DFT results

1. CsLaS2 (R3m): HSE06 calculated band gap 3.42 eV
2. C2FGd3 (P-3m1): r2SCAN crystallographic density Dx 8.25 g/cc, ΔE vs. competing phases 32 meV per atom, cohesive energy per atom 5.95 eV/atom, total density of states (TDOS) at EF 0.05 per eV per atom
3. BiCaF7 (Imma): HSE06 formation energy -2.60 eV/atom
4. LiSiBO4 (I-4): r2SCAN+rVV10 bulk elastic modulus 106 GPa
5. YB3C (Cmmm): r2SCAN cell volume per atom 11.3 Å³/atom
6. benitoite-type BaGe3O9Ti: r2SCAN+rVV10 formation energy -2.44 eV/atom
7. Al8CaFe4 (I4/mmm): r2SCAN, by a search for non-collinear orders total magnetization from a noncollinear calculation 7.74 μB per formula unit
8. lithium borofluoride (LiBF4) (P1): PBE0 total magnetic moment per atom 0.00 μB/atom
9. BaPd5 (P6/mmm): PBE calculated band gap 0.00 eV
10. O8RbScSe2 (P-3): r2SCAN total magnetic moment per atom 0.00 μB/atom
11. BrSeW (F-43m): r2SCAN formation energy -0.52 eV/atom
12. CoF8Fe (P-1): r2SCAN+U maximum magnetic moment on an individual atom 3.17 Bohr magnetons, magnetization 0.00 T, energy gain of the FM state over the most stable alternative spin configuration -5.7 meV per magnetic atom
13. aluminium orthophosphate (AlPO4) (C2): r2SCAN calculated Eg^dir 6.29 eV
14. Si2O3Br2 (Cmcm): r2SCAN+rVV10 total magnetic moment per atom 0.00 μB/atom
15. GaMn2Ni4Sn (P4/mmm): r2SCAN formation energy -0.31 eV/atom
16. BeC2N4Sr (Pbcn): r2SCAN total magnetic moment per atom 0.00 μB/atom